CsBrF in I4/mmm, no. 139
functional: SevenNet-0 (machine-learned potential)
atomic volume: 32.5 Å³/atom